Calculated properties

Crystal & Space group & System & Theory & Remark & Result \\
\hline
the gas-phase ion-pair formation e⁻ + NiOCl → NiO⁺ + Cl⁻ + e⁻ & - & - & B2GP-PLYP-D3(BJ)//ωB97X-D3(BJ) & not checked against measurements & thermochemical onset at 0 K 8.63 eV \\
InGaZnO$_{4}$ in the amorphous state & - & Ga atom (bonded to 4 O; 3.68 Å from the defect) at interstitial H (charge -1; as H on metal; nearest metals Ga at 1.6 Å, Zn at 1.7 Å, In at 2.9 Å, Zn at 3.0 Å and Zn at 3.5 Å) & LAK on r2SCAN geometries & such values missed their lab check; a learned potential made the glass; usually not the lowest form at this charge; includes a lasting rearrangement of the glass & ⁷¹Ga quadrupole coupling constant (C_Q) -17.1 MHz \\
zinc segregated at the Mo(001)∥TiN(001) coincidence interface & - & area per solute 0.79 nm², supercell with 8:9 surface cells, rotation angle 45°, in-plane strains in TiN of -0.7% and -0.7% & PBEsol & not checked against measurements; an idealized interface, with no sites tried inside the TiN & solute segregation energy to the lowest-energy site from a substitutional site in bulk Mo (negative if bound) -1.75 eV \\
one added water molecule (whole or as two hydroxyls) in amorphous In-Ga oxide (In:Ga = 1:2) & - & at a site beside a void where it rests at charge 0 as two hydroxyls, with O bonded to Ga at 1.85 Å, Ga at 2.02 Å, and O bonded to Ga at 1.84 Å, Ga at 1.87 Å & HISS & a learned potential made the glass; not checked against measurements, and a related check on crystals missed; one site in one model & ΔE(molecule → 2 OH) -1.53 eV \\
beta-Si$_{3}$N$_{4}$ & - & Ti-on-Si substitution, charge -2, spin 1, about Cs symmetry, nucleus: Si with 4 N at 1.72 to 1.74 Å, 4.66 Å from the atom with the most spin & PBEsol on HSE06 geometries & - & Voronoi spin population of the atom 0.009 electrons \\
a free-standing (210) film of 6 cation layers cut from brookite (Pbca) TiO2 & - & indexed on a 9.2 × 5.4 × 5.1 Å cell, bare & r2SCAN+rVV10 & not checked against measurements; the k-mesh can miss a band edge & EA (bulk band edge, mean of both faces) 4.81 eV \\
clean AlN(10-10) surface & - & N atom (in C6H18HfN3; bonded to 2 C and Hf, and to Al of the surface; one of 2 alike) of the adsorbed product of the step Hf(NMe2)4 → Hf(NMe2)3* + NMe2*, 1.08 nm⁻² coverage & r2SCAN+rVV10 & the product may have lower forms & distance from N to its nearest bonded C neighbour 1.46 Å; longest N–C bond 1.47 Å; interatomic distance between bonded N and Hf atoms 2.31 Å; nitrogen–aluminum bond distance to the surface 1.93 Å; vertical position with respect to the top non-H surface atom prior to adsorption 1.9 Å \\
4H-SiC & P6$_{3}$mc & Fe-on-Si substitution, 4H polytype, charge 0, spin 2, on the hexagonal site of Si, about Cs symmetry, nucleus: Si with 4 C at 1.88 to 1.90 Å, 3.07 Å from the atom with the most spin, mean of 2 alike & DD-PBE0 on HSE06 geometries & the isotropic part lacks core polarization & isotropic part of the ²⁹Si hyperfine tensor -7.83 MHz; ²⁹Si dipolar hyperfine coupling T (A∥ = a$_{iso}$ + 2T) -0.46 MHz \\
the gas-phase ion-pair formation e⁻ + BH(NMe3) → B(NMe3)⁺ + H⁻ + e⁻ & - & - & PBE0-D3(BJ)//ωB97X-D3(BJ) & not checked against measurements; a ground state's spin is unsure & thermochemical onset at 0 K 8.22 eV \\
reaction 1/2 [NiCl2]2(g) + 6 SiH2I2(g) → NiSi2(s) + 3 SiI4(g) + SiCl2(g) + 6 H2(g) & - & - & rev-vdW-DF2 & this method missed its lab check, putting depositions too far uphill & E$_{elec}$(products) − E$_{elec}$(reactants) -2.51 eV; Gibbs free energy change at 200 °C for gaseous reactants and products each at 1 bar -3.91 eV; Gibbs free energy change at 300 °C for gaseous reactants and products each at 1 bar -4.15 eV; Gibbs free energy change at 400 °C for gaseous reactants and products each at 1 bar -4.41 eV \\
formation of PtHCl2I(CO) from PtCl2(CO) and HI by gas-phase oxidative addition & - & - & transition-state theory with Eckart tunneling on r2SCAN-D4//ωB97X-D3(BJ) & the same calculation in ωB97M-V missed its lab check on rates; overstated, as the saddle lies below the reactants; may be far slower at low pressure & log₁₀ of the rate coefficient in cm³ molecule⁻¹ s⁻¹ at 100 °C in the high-pressure limit -9.6; log₁₀ of the rate coefficient in cm³ molecule⁻¹ s⁻¹ at 200 °C in the high-pressure limit -9.7; log₁₀ of the rate coefficient in cm³ molecule⁻¹ s⁻¹ at 300 °C in the high-pressure limit -9.9; log₁₀ of the rate coefficient in cm³ molecule⁻¹ s⁻¹ at 400 °C in the high-pressure limit -10.3 \\
the reaction CoH(PF2)(PF3)2* → CoH(PF3)2* + PF2* on Al/Co-terminated CoAl(110) & - & - & r2SCAN+rVV10//rev-vdW-DF2 & the same calculation in rev-vdW-DF2 missed its lab check; the program warned about an electronic state; the slab's lower magnetic state isn't used & forward activation barrier from the adsorbed reactant 0.73 eV \\
TiN & Fm-3m & B step (close-packed, with a triangular microfacet) on the N-ended (111) surface, unreconstructed, one layer high, from the vicinal (332) surface with terraces 13.8 Å wide, lowest-energy edge termination in PBEsol at midway chemical potentials, whose least coordinated atom is N with 3 neighbours, with 0.67 fewer N atoms per period than the crystal and its terraces would have & RPBE on rescaled PBEsol geometries & the same calculation in r2SCAN+rVV10 missed its lab check; a single point with large forces left, so relaxing it would change the energy; the unreconstructed terrace may be unstable against steps & E$_{step}$ per period (μ halfway between the pure-element limits) -571 meV; step formation energy β per unit length (chemical potentials halfway between the elemental limits) -188.7 meV/Å; step formation energy per period in the Ti-rich limit (μ_Ti of pure Ti) -1594 meV; step formation energy per period in the N-rich limit (μ_N of pure N) 452 meV \\
N dangling bond (backed by two Si) with O in place of the N near the interface of Si4O5N2 on Si(001) & - & d$_{int}$ = 3.7 Å (in a-Si$_{4}$O$_{5}$N$_{2}$, from interface #2) & HSE06 & one site in one model; shallow levels aren't counted & thermodynamically stable charge state across the entire band gap of Si 0.00 e \\
wurtzite-type CoO(0001) surface with a bridging OH coverage of 5.7 nm⁻² (model of the native oxide of Co) & - & reaction O-H* + Hf(NMe2)4 → O-Hf(NMe2)3* + HNMe2 (Hf(NMe2)4 = tetrakis(dimethylamido)hafnium) at a full inhibitor layer of aniline (bound by aniline + OH* → C6H6N* + H2O; 3.6 per nm²), less one molecule per cell,, in-plane cell area 1.40 nm² & rev-vdW-DF2//r2SCAN+rVV10 & not checked against measurements; the reference layer relaxed to a lower form; this method nearly closes the oxide's gap & E$_{TS}$ relative to the separated reactants 0.10 eV; activation barrier from the adsorbed state 0.99 eV \\
amorphous In-Ga-Zn oxide (In:Ga:Zn = 4:1:1) & - & O atom (neighbours In at 2.04 Å (which has 5 O), In at 2.08 Å (5 O), In at 2.11 Å (5 O)), defect-free, quenched sample 2 & r2SCAN ΔSCF & not checked against measurements; a learned potential made the glass & O 1s XPS binding energy shift vs. the mean over O atoms in the defect-free film -0.20 eV \\